{"compound": "β-Y2Si2O7", "space_group": "C2/m", "method": "r2SCAN meta-GGA", "bulk modulus K [GPa]": 148, "observed": "Y2Si2O7 (γ, P21/c): bulk modulus = 112 GPa (ceramic)"}
{"compound": "Zr3Cu2", "space_group": "I4/mmm", "method": "r2SCAN meta-GGA", "CIE L*": 80, "CIE a*": 0.00, "b* value": 3, "C* (CIELAB color)": 3}
{"compound": "IrAsP", "space_group": "P21", "method": "r²SCAN shifted to the HSE06 gap", "refractive index at 589 nm at 30° to the c axis": 4.60, "real part of the refractive index for E ∥ b at 589 nm": 4.82, "refractive index n at 52° from [100] (λ = 589 nm)": 4.99}
{"compound": "triclinic Tl₂PbTcCl₈", "space_group": "P1̄", "method": "r²SCAN+rVV10", "enthalpy of formation [eV atom⁻¹]": -1.19}
{"compound": "LiSrInAs2", "space_group": "C2/m", "method": "r²SCAN+rVV10", "mh* at 9° from [101̄] [mₑ]": 0.13, "hole effective mass at 22° from the c* axis [mₑ]": 0.64, "hole effective mass along b [mₑ]": 2.8}
{"compound": "NaNiPdO4", "space_group": "Imma", "method": "r²SCAN+U", "distance to the convex hull [meV atom⁻¹]": 42, "density ρ [g/cc]": 5.27}
{"compound": "hexagonal CaGa₂Sb₂", "space_group": "P6₃/mmc", "method": "r²SCAN+rVV10", "mean atomic volume [A^3/atom]": 27.5}
{"compound": "monoclinic Li₂PbO₃ (lithium metaplumbate)", "space_group": "C2/c", "method": "r2SCAN meta-GGA", "second-order elastic constant C46 [GPa]": -17.1}
{"compound": "orthorhombic CsTlAg₂Cl₄", "space_group": "I222", "method": "r²SCAN+rVV10", "zz component of the Ag electric-field-gradient tensor in its principal axis system [×10²¹ V/m²]": -16.7, "quadrupole asymmetry parameter for silver": 0.36, "zz component of the Cl electric-field-gradient tensor in its principal axis system [×10²¹ V/m²]": 10.8, "quadrupole asymmetry parameter for chlorine": 0.36, "magnitude of CQ(Cl) [MHz]": 21.4, "highest zero-field quadrupole resonance frequency of the Cl nuclei [MHz]": 10.9}
{"compound": "monoclinic Sc₃AsSe", "space_group": "P2₁/m", "method": "r2SCAN meta-GGA", "mean atomic volume [A^3/atom]": 21.8}
{"compound": "orthorhombic BaMg₅Ag₂", "space_group": "Immm", "method": "r2SCAN meta-GGA", "real part ε1 of the complex permittivity for 633 nm light": -14, "ε2 at 633 nm": 11}
{"compound": "orthorhombic HfZr₂NiCu₂In₃", "space_group": "Amm2", "method": "r2SCAN meta-GGA", "second-order elastic constant C11 [GPa]": 162, "second-order elastic constant C12 [GPa]": 105, "second-order elastic constant C13 [GPa]": 102, "second-order elastic constant C22 [GPa]": 210, "second-order elastic constant C23 [GPa]": 80.3, "second-order elastic constant C33 [GPa]": 210}
{"compound": "tetragonal NiAu₂", "space_group": "I4/mmm", "method": "r2SCAN meta-GGA", "Ni 3d orbital occupancy per atom": 8.8, "band center ε_3d − EF of occupied Ni states [eV]": -1.61, "Au 5d orbital occupancy per atom": 9.7, "band center ε_5d − EF of occupied Au states [eV]": -4.59}
{"compound": "tetragonal Sc₅Ru₄Hg", "space_group": "P4/mmm", "method": "r2SCAN meta-GGA", "ρλ along the worst axis [×10⁻¹⁶ Ω m²]": 13.4}
{"compound": "tetragonal Sr₂PdCu₃Sb₄", "space_group": "P4̄m2", "method": "r2SCAN meta-GGA", "magnitude of CQ(Pd) [MHz]": 10.3, "highest zero-field quadrupole resonance frequency of the Pd nuclei [MHz]": 3.10}
{"compound": "tetragonal CaAu₄Al₄", "space_group": "P4₂/nmc", "method": "r2SCAN meta-GGA", "reflectance at 450 nm [%]": 59, "reflectance at 550 nm [%]": 65, "reflectance at 633 nm [%]": 66, "reflectance at 650 nm [%]": 66}
{"compound": "trigonal BaCu₃GaS₄", "space_group": "P3₂21", "method": "r²SCAN with spin–orbit coupling", "energy separation of the spin-split valence bands [meV]": 0.00, "VB spin-splitting coefficient α [eV Å]": 0.07, "SOC-induced conduction-band spin splitting [meV]": 0.00}
{"compound": "monoclinic Tl₃IClF", "space_group": "P2₁/m", "method": "r²SCAN+rVV10", "Cl 3p orbital occupancy per atom": 5.4, "chlorine 3p band centre (filled states only, valence band top at zero) [eV]": -2.17, "F 2p orbital occupancy per atom": 5.6, "fluorine 2p band centre (filled states only, valence band top at zero) [eV]": -3.31}
{"compound": "hexagonal LaMnAl₁₁O₁₉", "space_group": "P6₃mc", "method": "r²SCAN+U", "average net Bader charge per La atom [e]": 2.20, "average net Bader charge per Mn atom [e]": 1.49, "average net Bader charge per Al atom [e]": 2.58, "average net Bader charge per O atom [e]": -1.69}
{"compound": "SrMgPdSi2", "space_group": "I-4m2", "method": "r2SCAN meta-GGA", "mean interband ε″ (800–2500 nm)": 19}
{"compound": "La4GeBiSe2", "space_group": "P2/m", "method": "r²SCAN+rVV10", "zz component of the Ge electric-field-gradient tensor in its principal axis system [×10²¹ V/m²]": 1.10, "quadrupole asymmetry parameter for germanium": 0.51, "magnitude of CQ(Ge) [MHz]": 5.23, "highest zero-field quadrupole resonance frequency of the Ge nuclei [MHz]": 0.853, "zz component of the Bi electric-field-gradient tensor in its principal axis system [×10²¹ V/m²]": 5.01, "quadrupole asymmetry parameter for bismuth": 0.89}
{"compound": "orthorhombic Pt₆CuZn₅", "space_group": "Immm", "method": "r2SCAN meta-GGA", "mean atomic volume [A^3/atom]": 14.0}
{"compound": "tetragonal NbPd₉Ga₂", "space_group": "P4/mmm", "method": "r2SCAN meta-GGA", "enthalpy of formation [eV atom⁻¹]": -0.49}
{"compound": "SrLa2Bi9", "space_group": "P4/mmm", "method": "r²SCAN+rVV10", "minimum La–Bi interatomic distance [Å]": 3.50, "first-neighbor distance r(Bi–Bi) [Å]": 3.51, "minimum Sr–Bi interatomic distance [Å]": 3.51}